amorphous In-Zn oxide (In:Zn = 5:1), In atom (bonded to 5 O; to 6 O without the defect; 2.10 Å from the defect) at an O vacancy (charge 0; the missing O was bonded to 3 In; nearest metals In at 1.6 Å, In at 1.9 Å, In at 2.1 Å, In at 3.6 Å and In at 3.6 Å) by LAK on r2SCAN geometries (remark: such values missed their lab check, which had only other elements; a learned potential made the glass) => ¹¹⁵In quadrupole coupling C_Q (eQV_zz/h) -247 MHz